Computed values

CdSe4Zn3 (Pmm2)
functional: DFT-LDA
ΔEf: -0.62 eV per atom

MgSe2Zn (P3m1)
functional: DFT (PBEsol)
ΔEf: -0.92 eV per atom